Within r2SCAN+rVV10, the reaction O-H* + HfCl4 → O-HfCl3* + HCl at a full inhibitor layer of 1,3-dimethylimidazol-2-ylidene (bound by IMe + H* → C5H9N2*; 0.8 per nm²) on amorphous HfO2 surface with an OH density of 6.7 nm⁻² (1.19 nm² cell) (remark: not checked against measurements; from a constrained structure, not a true saddle; one patch of a glass that a learned potential made; the products lie above the transition state) is found to have a TS energy relative to separated reactants of -1.86 eV and a ΔE‡ shift of the TS level by the inhibitor (inhibited − uninhibited, best site on each) of -0.22 eV.

Within optB88-vdW//r2SCAN+rVV10, the reaction [C4H9S]* + Ru(dmpd)2 → dmpd* + [C4H9S]Ru(dmpd) (Ru(dmpd)2 = bis(2,4-dimethylpentadienyl)ruthenium) at a full inhibitor layer of butanethiol (bound by BuSH → C4H9S* + ½ H2; 6.1 per nm²) on bare copper(111) (1.48 nm² cell) (remark: not checked against measurements; a surface atom is drawn up, over an unknown barrier; an inhibitor lifts off the surface, over an unknown barrier; from a constrained structure, not a true saddle; includes a rearrangement of the surface) is found to have a TS energy relative to separated reactants of 2.54 eV and a barrier height measured from the adsorbed state of 3.15 eV.

The reaction C4H10N* + H2 → BuNH2 + H* at a full inhibitor layer of butylamine (bound by BuNH2 → C4H10N* + ½ H2; 2.5 per nm²) on bare ruthenium(0001) (1.57 nm² cell) was studied in rev-vdW-DF2//r2SCAN+rVV10 (remark: r2SCAN+rVV10 missed its lab check on layers' densities and losses; a lower path may exist), where its TS energy relative to separated reactants equals 0.27 eV and its largest barrier from a minimum on the path itself equals 0.54 eV.

The reaction TaCl5 → TaCl4* + Cl* at a full inhibitor layer of butanethiol (bound by BuSH → C4H9S* + ½ H2; 6.1 per nm²), less one molecule per cell, on bare tungsten(110) (1.48 nm² cell) was studied in rev-vdW-DF2//r2SCAN+rVV10 (remark: not checked against measurements; the inhibitors move aside, over an unknown barrier; the reference layer relaxed to a lower form; the top may be a constrained point on the way into the layer), where its TS energy relative to separated reactants equals 1.01 eV and its ΔE‡ shift of the TS level by the inhibitor (inhibited − uninhibited, best site on each) equals 4.99 eV.